Simulation summary

We ran PBEsol on Tl substituting for In (site 2 of 2) in Mg12RhIn3 in P4/mmm (1 in 6) and found that its substitution energy is 0.08 eV.